Simulation summary

Crystal & Symmetry & Case & Method & Result \\
\hline
NbAg$_{4}$ & C2/m & lattice parameters set to VAg$_{4}$ values & BLYP & electronic density of states near the Fermi level (within about 0.4 eV) 0.826 states/eV per atom \\
Zn2Ta3O8 & C2/m & - & DFT-r2SCAN & electronic density of states near the Fermi level (within about 0.4 eV) 0.288 states/eV per atom \\
Pb$_{5}$S$_{6}$ & C2/m & - & DFT-PBEsol & electronic density of states near the Fermi level (within about 0.4 eV) 0.488 states/eV per atom \\
B$_{5}$AlP$_{5}$As & P3m1 & uniaxially strained by -3% along [11$\bar{2}$0] & MGGAC & electronic density of states near the Fermi level (within about 0.4 eV) 0.074 states/eV per atom \\
Y$_{5}$Si$_{2}$O$_{12}$ & C2/m & lattice parameters set to Y$_{5}$Ge$_{2}$O$_{12}$ values & DFT-r2SCAN & electronic density of states near the Fermi level (within about 0.4 eV) 0.563 states/eV per atom \\
Pd$_{5}$Ge & C2/m & - & DFT-PBEsol & electronic density of states near the Fermi level (within about 0.4 eV) 0.753 states/eV per atom \\
Hf$_{2}$TiCrN$_{4}$ & Imma & - & DFT-PBEsol & electronic density of states near the Fermi level (within about 0.4 eV) 0.405 states/eV per atom; spin polarization ratio near the Fermi energy -13.64 %; highest spin moment of any atom 1.376 μB \\
Ti$_{6}$O & P$\bar{3}$1c & (0001) in-plane biaxial strain of +2% & DFT-PBEsol & electronic density of states near the Fermi level (within about 0.4 eV) 0.887 states/eV per atom; strain energy 9.417 meV atom⁻¹; average in-plane stress (tensile positive) 5.065 GPa \\